Calculated properties

[r2SCAN] ordered SrCu₂Sn₀.₅Ge₁.₅ in P-4m2, tetragonal: density of states at the Fermi energy including spin-orbit interaction = 0.37 per eV per atom
[r2SCAN] Ti-Ta-Zn compound Ti₂TaZn in P4/mmm, tetragonal: intraband plasma frequency = 4.59 eV, Fermi-surface rms average of v_F = 3.49 ×10⁵ m/s, interconnect figure of merit ρλ = 9.15 ×10⁻¹⁶ Ω m², ω_p,min = 3.24 eV, ħω_p (max) = 5.14 eV, figure of merit ρλ along the optimal transport axis = 7.29 ×10⁻¹⁶ Ω m²
[r2SCAN] BaNi3Ag2 in P6/mmm: magnetization M = 0.16 Bohr magnetons per atom
[r2SCAN] Sc2Ni5GaB2 in P4/mbm: imaginary dielectric function ε_2 (interband only) at 3 eV = 13, imaginary dielectric function ε_2 (interband only) at 5 eV = 9.9
[r2SCAN+rVV10] CaBiIn2Te4 in P2/m: shear modulus = 23.1 GPa, elastic modulus (E) = 58.3 GPa, Poisson's ratio = 0.26, ρ_calc = 6.43 g/cm³, bulk modulus B = 41.2 GPa, universal anisotropy index A^U = 2.1
[r2SCAN] Ta₂Ru₅Ge (tantalum ruthenium germanide) in Pbam, orthorhombic: size of the Ge NMR quadrupolar coupling C_Q = 29.5 MHz, frequency of the uppermost Ge NQR line = 4.81 MHz
[r2SCAN+U+rVV10] MnAl₂I₆Br₂ in C2/m, monoclinic: separation of the two highest valence bands in the VBM spin channel = 0.19 eV
[r2SCAN] GeNb₂O₆ in R3, rhombohedral: average atomic basin volume of germanium from Bader analysis = 20.1 Å3, average atomic basin volume of niobium from Bader analysis = 9.2 Å3, average atomic basin volume of oxygen from Bader analysis = 14.0 Å3